Computed values

When zb-ZnO:Mn with Mn on 4.17% of cation sites (no applied stress, one SQS realization with cell contents Zn₄₆Mn₂O₄₈) is calculated with HSE06 on r2SCAN+rVV10 geometries (remark: not checked against measurements), the ΔE relative to wurtzite is 22.7 meV per formula unit.